Computed values

| Compound | Symmetry | Theory | Computed electronic band gap [eV] | experimental value |
|---|---|---|---|---|
| hexagonal rhenium trioxide | P6<sub>3</sub>22 | DFT-LDA | 0.00 | ReO3 (phase not stated): band gap = 0 eV (metallic, no gap) |
| scheelite-type hafnium germanate | - | GGA-PBEsol | 4.22 | - |